DFT-r2SCAN run on Ag4Sn [I4/m] finished: electronic DOS in a window of about ±0.4 eV centered on the Fermi energy = 0.287 states/eV per atom
BEEF-vdW run on YGaSe2 [R-3m, no. 166] finished: me* = 0.60 m₀
DFT-r2SCAN run on ZnIn2SnP4 [I-42m], Ti substituting for In, 1 in 8 finished: lattice parameter a = 5.750 Å, c lattice constant = 11.60 Å, average distance from the dopant site to its 4 nearest neighbors = 2.452 Å, relative change in volume per atom = -0.721 %
DFT-r2SCAN run on Zr3Fe2Au, (101)-oriented film, around 9 Å in thickness, indices relative to the ordered structure's axes finished: electronic DOS in a window of about ±0.2 eV centered on the Fermi energy = 0.933 states/eV per atom
DFT-r2SCAN run on ScAsTe [Pnma, no. 62], (010) facet, 5.8-Å-thick slab finished: mean nearest-neighbour distance = 2.756 Å, distance between the top and bottom atomic planes of the slab = 4.166 Å, minimum interatomic distance = 2.579 Å
DFT-HSE06 run on SrSn2Se3, (010)-oriented film, thickness: approx. 11 Å, indexing: ordered cell, substitution: S for outermost Se finished: calculated lowest direct bandgap = 1.504 eV
rMS-RPBEl run on Al2S2Se [I41md], neutral Al vacancy, 40-atom cell, from the pure elements (remark: doubtful: it includes the strain energy of another functional's geometry) finished: E_form = 4.36 eV
DFT-HSE06 run on Y2Cu3Zn4Al [P-4m2, no. 115], Ga substitutional on Al (Ga_Al), site fraction 1/4 finished: ΔE_sub = -0.07 eV
DFT-r2SCAN run on K2NiF4-type Sr2VO4, K substitutional on vanadium (K_V), site fraction 1/5 (remark: doubtful) finished: ΔE_sub = 6.34 eV
DFT-PBEsol run on NaSrRhF6 [P312, no. 149] finished: E_form = -2.63 eV per atom
DFT-HSE06 run on Cd2HgSeTe2 [Cm, no. 8], (010) facet, 6.8-Å-thick slab finished: calculated lowest direct bandgap = 1.943 eV
HSE06+D3(BJ) run on gallium(III) selenide [C2/m, no. 12], neutral Se monovacancy (V_Se) (site 1 of 3), 30 atoms per supercell finished: calculated largest gap near EF = 1.537 eV, calculated energy gap between occupied and unoccupied states = 1.537 eV [observed: undoped Ga2Se3 (β, Cc): band gap = 1.98 eV (300 K, indirect, optical absorption)]
DFT-PBEsol run on KBr2 [C2/m, no. 12] finished: lattice parameter a = 8.776 Å, b lattice parameter = 4.902 Å, c lattice constant = 11.97 Å, density = 2.716 g cm⁻³, mean nearest-neighbour distance = 2.900 Å, cell angle beta (conventional cell) = 109.2 degrees
r²SCAN+SOC run on SrCa3Au4 [P4/mmm, no. 123], neutral H interstitial defect (H_i), 32-atom cell, chemical potentials of the pure elements (remark: doubtful: it includes the strain energy of another functional's geometry) finished: E_form = -0.17 eV
DFT-r2SCAN run on Pd8Zn2Se [P4/mmm], neutral Se vacancy, 44-atom cell finished: electronic DOS in a window of about ±0.4 eV centered on the Fermi energy = 0.729 states/eV per atom
DFT-PBEsol run on Cu2ZnGeS2Te2 [Fmm2, no. 42], neutral Ge monovacancy (V_Ge), 32-atom cell, chemical potentials of the pure elements finished: E_form = 1.27 eV
r²SCAN+rVV10 run on TiPdNiAu [I-4m2, no. 119], (100) facet, 5.8-Å-thick slab finished: work function Φ = 4.54 eV
DFT-HSE06 run on YCo3Ga2 [P6/mmm], neutral Y vacancy (18-fold site), 36-atom cell, from the pure elements (remark: doubtful: it includes the strain energy of another functional's geometry) finished: E_form = 3.99 eV
DFT-r2SCAN run on Mg2SeTe [R3m, no. 160], neutral Se self-interstitial (Se_i), 52-atom cell, chemical potentials of the pure elements finished: E_form = 0.93 eV
MGGAC run on stannite copper zinc germanium sulfide [I-42m, no. 121], Au substitutional on Ge (Au_Ge), site fraction 1/4 finished: calculated largest gap near EF = 0.807 eV, calculated energy gap between occupied and unoccupied states = 0.000 eV [observed: undoped Cu2ZnGeS4 (stannite, I-42m): band gap = 2.25 eV (300 K, direct)]
SOGGA run on NiTaO4 [I41md, no. 109], (100) facet, 9.8-Å-thick slab finished: highest spin moment of any atom = 0.794 μ_B
DFT-PBEsol run on La2PTe [R-3m, no. 166], neutral Te monovacancy (V_Te), 28 atoms per supercell finished: electronic DOS in a window of about ±0.4 eV centered on the Fermi energy = 0.525 states/eV per atom
DFT-HSE06 run on In7As2Sb5 [P1, no. 1], neutral As on the Sb site (As_Sb) (site 3 of 5), 42-atom cell, chemical potentials of the pure elements (remark: doubtful: it includes the strain energy of another functional's geometry) finished: E_form = -0.10 eV
DFT-r2SCAN run on NiSn2 [Pnma] finished: electronic DOS in a window of about ±0.4 eV centered on the Fermi energy = 0.468 states/eV per atom
DFT-r2SCAN run on Ba9In4 [I4/m, no. 87], (101) facet, 16.2-Å-thick slab finished: mean nearest-neighbour distance = 3.552 Å, distance between the top and bottom atomic planes of the slab = 15.13 Å, minimum interatomic distance = 3.417 Å
DFT-HSE06 run on Ga2Al2AsSb3 [Cm, no. 8], neutral As on the Sb site (As_Sb) (site 5 of 6), 48 atoms per supercell finished: calculated largest gap near EF = 0.229 eV, calculated energy gap between occupied and unoccupied states = 0.229 eV
HSE06+D3(BJ) run on TaW3S2Se6 [P-6m2, no. 187], neutral S on the Se site (S_Se) (site 2 of 3), 48-atom cell, chemical potentials of the pure elements (remark: doubtful: it includes the strain energy of another functional's geometry) finished: E_form = -0.44 eV
BEEF-vdW run on CaLa2Ni4Ga2 [C2/m, no. 12], (010) facet, 8.3-Å-thick slab (remark: doubtful: it includes the strain energy of another functional's geometry) finished: surface energy = 1.15 J/m²
vdW-DF3-opt1 run on Ag2Cu7 [I4/mmm], (101) surface, 10.9 Å film finished: calculated bandgap energy = 0.00 eV
DFT-HSE06 run on Mo2SeTe3 [C2/m, no. 12], 2D slab, 1 monolayer (remark: doubtful) finished: IP = 5.15 eV
r²SCAN+rVV10 run on Nb4NiInC2 [P-6m2], (11-20) surface, 4.7 Å film finished: surface energy = 2.65 J/m²
r²SCAN+SOC run on Sr2Au3Al6 [P-62m, no. 189], (10-10) facet, 13.7-Å-thick slab finished: work function Φ = 3.19 eV